Simulation summary

According to HSE06, BaSr(O2)2 [C2/m] has a calculated Eg^dir of 4.71 eV and a calculated band gap in the presence of spin-orbit coupling of 4.71 eV.